## K₂RbH₂F(110) surface (I4/mmm), 11.2-Å-thick slab
PBEsol results
E$_{vac}$ − E$_{CBM}$: 0.67 eV

## ZnBi$_2$F$_{12}$, atomically thin sheet
LDA results
E$_{vac}$ − E$_{CBM}$: 8.39 eV

## NaMgSb (001) surface (P4/nmm, #129), d$_{slab}$ = 7.6 Å
r2SCAN+D4 results
E$_{vac}$ − E$_{CBM}$: 1.50 eV

## InAl$_2$NAs$_2$ (010) surface (Cm, #8), d$_{slab}$ = 7.5 Å
HSE06 results
E$_{vac}$ − E$_{CBM}$: 3.62 eV

## vacancy-ordered double perovskite cesium hexabromohafnate (111) surface, d$_{slab}$ = 6.2 Å
rMS-RPBEl results
E$_{vac}$ − E$_{CBM}$: 2.56 eV

## Cs$_5$HBr$_4$ (110) surface (I4/mmm, #139), d$_{slab}$ = 10.7 Å
r2SCAN results
E$_{vac}$ − E$_{CBM}$: 0.74 eV

## CsSnF$_2$Br (010) surface (Cm, #8), d$_{slab}$ = 3.6 Å
r2SCAN results
E$_{vac}$ − E$_{CBM}$: 2.20 eV

## NaIrS$_2$ (10$\bar{1}$0) surface (P$\bar{3}$m1, #164), d$_{slab}$ = 15.7 Å
HSE06 results
E$_{vac}$ − E$_{CBM}$: 3.90 eV

## Pb₂AcNaS₄(100) surface (I4/mmm), 11.8-Å-thick slab
BEEF-vdW results
E$_{vac}$ − E$_{CBM}$: 2.81 eV

## ZnInAsSe (11$\bar{2}$0) surface (R3m, #160), d$_{slab}$ = 16.7 Å
HISS results
E$_{vac}$ − E$_{CBM}$: 3.96 eV

## GaAlBAs$_3$ (010) surface (Imm2, #44), d$_{slab}$ = 11.3 Å
r2SCAN results
E$_{vac}$ − E$_{CBM}$: 4.53 eV

## CsTlO$_2$ (11$\bar{2}$0) surface (R$\bar{3}$m, #166), d$_{slab}$ = 5.3 Å
PBEsol results
E$_{vac}$ − E$_{CBM}$: 2.68 eV

## scrutinyite (plumbic oxide), (010) slab, d$_{slab}$ = 5.9 Å
GAM results
E$_{vac}$ − E$_{CBM}$: 6.74 eV

## MgLaNO (100) surface (Pca2$_1$, #29), d$_{slab}$ = 14.2 Å
r2SCAN+D3(BJ)-ATM results
E$_{vac}$ − E$_{CBM}$: 1.65 eV

## Pb4Cd2Se5Te (P-3m1), (10-10) surface, 11.0 Å film
r2SCAN results
E$_{vac}$ − E$_{CBM}$: 4.31 eV

## Na$_2$AgCl$_3$ (100) surface (Immm, #71), d$_{slab}$ = 7.9 Å
HSEsol results
E$_{vac}$ − E$_{CBM}$: 2.90 eV

## La$_2$TaN$_3$O (100) surface (Immm, #71), d$_{slab}$ = 7.9 Å
HSE06 results
E$_{vac}$ − E$_{CBM}$: 1.46 eV

## RbTlI$_2$ (11$\bar{2}$0) surface (R3m, #160), d$_{slab}$ = 14.7 Å
HSE06 results
E$_{vac}$ − E$_{CBM}$: 1.97 eV

## Ba2CaAg2S4 (C2/m), (010) surface, 4.0 Å film
PBEsol results
E$_{vac}$ − E$_{CBM}$: 1.95 eV

## BeZnSe$_2$, (010)-oriented film, slab thickness ca. 8 Å, Miller indices {110} referred to the underlying cubic lattice
PBEsol results
E$_{vac}$ − E$_{CBM}$: 3.13 eV

## ordered Hg$_{0.5}$Zn$_{0.5}$S$_{0.5}$Se$_{0.5}$ (010) surface (Pm, #6), d$_{slab}$ = 10.1 Å
HSE06 results
E$_{vac}$ − E$_{CBM}$: 4.16 eV

## GeAsSe (C2/m, #12), atomically thin sheet, 2L
HISS results
E$_{vac}$ − E$_{CBM}$: 3.93 eV

## Rb$_2$AgCoCl$_6$ (10$\bar{1}$0) surface (P$\bar{3}$m1, #164), d$_{slab}$ = 11.8 Å
TM results
E$_{vac}$ − E$_{CBM}$: 3.78 eV

## In$_2$STe$_2$ (100) surface (Imm2, #44), d$_{slab}$ = 8.7 Å
PBEsol results
E$_{vac}$ − E$_{CBM}$: 4.21 eV